Computed values

transition-state theory on r2SCAN-D4//PBE0-D3(BJ) run on gas-phase reaction BiH2(OtBu) → BiH2(OH) + Me2C=CH2 (remark: not checked against measurements) finished: log10 of the high-pressure rate constant in s⁻¹ (200 °C) = -9.7, log10 of the high-pressure rate constant in s⁻¹ (300 °C) = -5.6, log10 of the high-pressure rate constant in s⁻¹ (400 °C) = -2.8
CCSD(T)//ωB97X-D3(BJ) run on gas-phase electron-impact dissociative ionization GeFBr + e⁻ → Br⁺ + GeF + 2e⁻ (remark: not checked against measurements) finished: thermochemical threshold energy at 0 K = 15.23 eV
PBEsol + defect scattering theory run on niobium (Nb) [Im-3m], Mg(Nb) finished: residual resistivity in the dilute limit = 4.34 μΩ cm per at.%
scalar-relativistic MP2 run on an isolated pair of neutral Se and In atoms, lowest electronic state found, classical scattering by the repulsive part of the potential, by centre-of-mass energy (remark: not checked against measurements) finished: momentum-transfer cross section (at 100 eV) = 4.66 Å², momentum-transfer cross section (at 300 eV) = 3.01 Å², momentum-transfer cross section (at 1000 eV) = 1.70 Å², momentum-transfer cross section (at 3000 eV) = 0.883 Å²
r2SCAN+rVV10 run on vacancy-compensated Mg-doped Pca2₁ HfO2, Mg on 3.12% of cation sites and vacancies on 1.56% of O sites, (111) film, -2% epitaxial strain, one Hf31MgO63 SQS supercell (remark: not checked against measurements) finished: mean static permittivity (at fixed strain) = 19.9, static permittivity normal to the film (at fixed strain) = 21.4, mean optical permittivity = 4.67, static permittivity along the long axis a (at fixed strain) = 17.6, static permittivity along b (at fixed strain) = 20.8, static permittivity along the polar axis c (at fixed strain) = 21.1
PBEsol run on polar orthorhombic (Pca21) Hf0.5Zr0.5O2 with Gd on 12.5% of the cation sites and compensating vacancies on 3.12% of the O sites, (111) film at +2% biaxial strain, one quasi-random Hf14Zr14Gd4O62 cell (remark: not checked against measurements; the polar phase is strongly distorted; 4f levels left out) finished: theoretical band gap (counting any defect levels) = 3.71 eV
ωB97M-V//ωB97X-D3(BJ) run on gas-phase dissociation GaMe2(CH2SiMe3)⁺ → GaMe(CH2SiMe3) + CH3⁺ (remark: not checked against measurements) finished: dissociation energy at 0 K = 4.85 eV
CCSD(T)//ωB97X-D3(BJ) run on the gas-phase dissociation Al(NCO)3 → Al(NCO)2 + NCO (remark: not checked against measurements) finished: bond dissociation energy at 0 K = 5.35 eV
HSE06-D3(BJ)//r2SCAN+rVV10 run on non-crystalline Si3N4 with 4.3 surface NH2 and 4.3 surface NH per square nanometer, reaction N-H* + RuCp2 → N-Ru(C5H5)* + CpH (RuCp2 = bis(cyclopentadienyl)ruthenium), simulation cell cross-section 1.16 nm² (remark: r2SCAN+rVV10 missed its lab check on barriers; its edge-sharing tetrahedra may be unusually reactive; one patch of a glass that a learned potential made; the slab has a lower form) finished: activation barrier (from the adsorbed state) = 2.75 eV, transition-state energy (relative to the separated reactants) = 1.86 eV
ωB97X-D3(BJ) run on gaseous TaCl4(OSiH3)⁺, doublet, cation of: tetrachloro(siloxo)tantalum finished: shortest Ta-Cl distance (center to ligand) = 2.239 Å, longest Ta-Cl distance (center to ligand) = 2.420 Å, Ta-O distance = 1.784 Å, smallest Cl-Ta-Cl angle = 63 degrees, largest Cl-Ta-Cl angle = 143 degrees, smallest Cl-Ta-O angle = 105 degrees
PBEsol run on copper dialuminide (CuAl2) [I4/mcm], vacancy-mediated Al self-diffusion jump, jump vector (0.18, 0.18, -0.5) in fractional coordinates, jump length 2.85 Å (remark: not checked against measurements) finished: energy barrier = 0.53 eV
r2SCAN ΔSCF on r2SCAN+rVV10 geometries run on Al2O3 (amorphous, bare surface), Cl atom (bonded to Al of the surface) of reacted HfCl4 (split into Cl3Hf (on Al and O) and Cl (on Al)), surface coverage 0.90 nm⁻² (remark: not checked against measurements; one small patch, and a learned potential made the glass; other products may be lower) finished: core-level Cl 2p3/2 binding-energy shift (relative to Cl bonded to Hf in gaseous HfCl4) = -1.88 eV, initial-state part of the Cl 2p3/2 shift (relative to Cl bonded to Hf in gaseous HfCl4) = -1.09 eV, final-state (screening) part of the Cl 2p3/2 shift (relative to Cl bonded to Hf in gaseous HfCl4) = -0.79 eV